Computed values

r²SCAN on HSE06 geometries run on α-Al2O3 in #167, defect pair of a Ge-on-Al substitution and an Al monovacancy, charge +1, spin 3/2, about C3 symmetry, nucleus: Ge with 6 O at 1.86 to 1.94 Å, part of the defect, 3.82 Å from the atom with the most spin (remark: a state with opposed spins is lower; the ground state is unsure; the isotropic part lacks core polarization) finished: isotropic hyperfine coupling A_iso of the ⁷³Ge nucleus = 0.74 MHz, ⁷³Ge axial hyperfine parameter b (defined by A∥ = a + 2b) = -0.04 MHz
DD-PBE0 on HSE06 geometries run on diamond-cubic Ge in Fd-3m, B on Ge's site next to a vacancy of Ge, at the measured lattice, charge 0, spin 1/2, about Cs symmetry, nucleus: Ge with 4 Ge at 2.45 to 2.46 Å, 4.09 Å from the atom with the most spin (remark: sensitive to the k-mesh; rough, as it's sensitive to the k-mesh; the isotropic part lacks core polarization) finished: isotropic hyperfine coupling A_iso of the ⁷³Ge nucleus = -13.6 MHz, ⁷³Ge axial hyperfine parameter b (defined by A∥ = a + 2b) = -1.92 MHz
r²SCAN on HSE06 geometries run on zinc blende SiGe, Si monovacancy, an ordered alloy, charge +1, spin 1/2, about C3v symmetry, nucleus: Ge with 4 Si at 2.40 to 2.41 Å, 4.0 Å from the atom with the most spin, mean of 3 alike (remark: sensitive to the k-mesh; the isotropic part lacks core polarization) finished: isotropic hyperfine coupling A_iso of the ⁷³Ge nucleus = -10.2 MHz, ⁷³Ge axial hyperfine parameter b (defined by A∥ = a + 2b) = -2.24 MHz
HSE06 run on Hf1 O4 Si1 in #141, Ge-on-Hf substitution, charge -1, spin 1/2, about C2v symmetry, nucleus: Ge with 6 O at 2.07 to 2.20 Å, part of the defect and with the most spin (remark: this charge is never the stable one; the isotropic part lacks core polarization) finished: isotropic hyperfine coupling A_iso of the ⁷³Ge nucleus = -1632 MHz, ⁷³Ge axial hyperfine parameter b (defined by A∥ = a + 2b) = -3.71 MHz
HSE06 run on rutile GeO2 in #136, N-on-O substitution, charge 0, spin 1/2, about C2v symmetry, nucleus: Ge with 5 O at 1.88 to 1.89 Å and 1 N at 1.93 Å, 1.93 Å from the atom with the most spin (remark: the isotropic part lacks core polarization) finished: isotropic hyperfine coupling A_iso of the ⁷³Ge nucleus = 15.1 MHz, ⁷³Ge axial hyperfine parameter b (defined by A∥ = a + 2b) = 0.45 MHz
PBEsol on HSE06 geometries run on wurtzite GaN in #186, Ge-on-N substitution, charge 0, spin 1/2, about C1 symmetry, nucleus: Ge with 4 Ga at 2.24 to 2.33 Å, part of the defect and with the most spin (remark: the isotropic part lacks core polarization) finished: isotropic hyperfine coupling A_iso of the ⁷³Ge nucleus = 0.49 MHz, ⁷³Ge axial hyperfine parameter b (defined by A∥ = a + 2b) = -24.4 MHz
PBEsol on HSE06 geometries run on beta-Si3N4, defect pair of a C-on-N substitution and a Ge-on-Si substitution, charge 0, spin 1/2, on the N site with 3 Si at a mean 1.73 Å, about Cs symmetry, nucleus: Ge with 3 N at 1.82 Å and 1 C at 1.86 Å, part of the defect, 1.86 Å from the atom with the most spin (remark: the isotropic part lacks core polarization) finished: isotropic hyperfine coupling A_iso of the ⁷³Ge nucleus = 18.4 MHz, ⁷³Ge axial hyperfine parameter b (defined by A∥ = a + 2b) = -0.72 MHz
HSE06 run on α-quartz SiO2 in P3221, As on Si's site next to Ge on Si's site, charge 0, spin 1/2, about C1 symmetry, nucleus: Ge with 4 O at 1.71 to 1.75 Å, part of the defect, 3.0 Å from the atom with the most spin (remark: this charge is never the stable one; the isotropic part lacks core polarization) finished: isotropic hyperfine coupling A_iso of the ⁷³Ge nucleus = 9.00 MHz, ⁷³Ge axial hyperfine parameter b (defined by A∥ = a + 2b) = 0.33 MHz
DD-PBE0 on HSE06 geometries run on c-Si, defect pair of Ge on a lattice site and an interstitial H atom, charge 0, spin 1/2, about C3v symmetry, nucleus: Ge with 1 H at 1.71 Å and 3 Si at 2.36 Å, part of the defect and with the most spin (remark: this charge is never the stable one; probably depends on the cell's size; the isotropic part lacks core polarization) finished: isotropic hyperfine coupling A_iso of the ⁷³Ge nucleus = -28.7 MHz, ⁷³Ge axial hyperfine parameter b (defined by A∥ = a + 2b) = -9.15 MHz